We ran r2SCAN+D3(BJ) on the neutral V<sub>Bi</sub> defect (site 1 of 3) in Sc<sub>2</sub>Bi<sub>3</sub>SbTe<sub>9</sub> (space group P1, no. 1) (30-atom supercell) and found that its mean outward shift of the defect site's first shell of neighbours is 0.083 Å and its largest shift of a host atom is 0.684 Å.

We ran r2SCAN on a (10-10)-oriented surface of MgTiN<sub>2</sub> (space group R-3m, no. 166) (film thickness 3.5 Å) and found that its mean distance to the nearest neighbour is 1.919 Å, its distance between the film's outermost nuclei is 3.077 Å and its shortest distance between two atoms is 1.808 Å.

We ran PBEsol on the neutral Al<sub>B</sub> defect in Ga<sub>2</sub>Al<sub>3</sub>BN<sub>6</sub> (space group R3, no. 146) (48-atom supercell) and found that its theoretical widest gap near the Fermi level is 3.430 eV and its theoretical gap between filled and empty levels is 3.430 eV.

When Pb substituting for Ge in ScGe (space group Pnma) (12.5% Pb) is calculated with HISS, the density of states within about 0.4 eV of the Fermi level is 0.353 states/eV per atom.